Simulation summary

Cd4KP3 (space group R-3m) / r2SCAN+rVV10 / volumetric mass density: 5.02 g cm⁻³ / ΔE vs. competing phases: -32 meV per atom / crystal binding energy relative to isolated atoms: 2.40 eV per atom
Y2HTe2 (space group P-6m2) / DFT (LDA) / formation energy per atom: -1.36 eV per atom
sodium tetrachloropalladate (space group P4/mmm) / DFT-r2SCAN / optical dielectric constant: 2.94 / frequency of the lowest-lying optical mode: -34 cm^-1 / highest zone-centre vibrational frequency including the LO shift: 347 cm^-1
TiNaON (space group Pmmn) / DFT-r2SCAN / m*_DOS,e: 1.28 m_e / electron effective mass in the lightest direction: 0.21 m_e / CB to CB+1 separation ΔE at the CBM k-point: 1.98 eV / DOS effective mass md* for holes: 1.69 m_e / smallest principal effective mass of holes: 0.27 m_e / energy separation between the highest and second-highest valence bands at the VBM k-point: 0.63 eV